{"compound": "aqueous Ga(OH)2(H2O)-OGa(OH)2(H2O) + NH3 reaction (Ga–O cleavage, Ga2O3 cluster model)", "system": "1 M etchant, 3 more waters treated explicitly, bond from the metal to the incoming group forms first", "method": "r²SCAN-D4/SMD//B3LYP-D4", "remark": "this method missed its lab check; includes the metal's uptake of water; the metal may hold too few waters; forms with a further bridge, which can be much lower, were left out", "ΔGRC relative to isolated reactants (T = 25 °C) [kJ mol⁻¹]": -30.9, "G_rel of the 1st TS (forming Ga–N bond, 25 °C, zero at separated reactants) [kJ mol⁻¹]": 8.9, "relative free energy of the pre-cleavage intermediate carrying a new non-aqua ligand on the metal (25 °C, sum of isolated reactants set to zero) [kJ mol⁻¹]": -20.5, "Gibbs energy at 25 °C of the second transition state, where the gallium–oxygen bond breaks, referenced to infinitely separated reactants [kJ mol⁻¹]": 1.6, "Gibbs free energy of the product complex relative to the separated reactants at 25 °C [kJ mol⁻¹]": -13.8}
{"compound": "aqueous cleavage of the Si-O bond of Si(OSi(OH)3)2(OH)-OSi(OH)3 (a cluster model of SiO2) by F⁻", "system": "3 added explicit waters, c(etchant) = 1 mol/L, along the associative path", "method": "ωB97M-V/C-PCM//B3LYP-D4", "remark": "this method missed its lab check", "ΔGRC relative to isolated reactants (T = 25 °C) [kJ mol⁻¹]": -12.7, "G_rel of the 1st TS (forming Si–F bond, 25 °C, zero at separated reactants) [kJ mol⁻¹]": 26.8, "Gibbs free energy of the intermediate (adduct) relative to the separated reactants at 25 °C [kJ mol⁻¹]": 15.2, "Gibbs energy at 25 °C of the second transition state, where the silicon–oxygen bond breaks, referenced to infinitely separated reactants [kJ mol⁻¹]": 45.0, "Gibbs free energy of the product complex relative to the separated reactants at 25 °C [kJ mol⁻¹]": 13.3}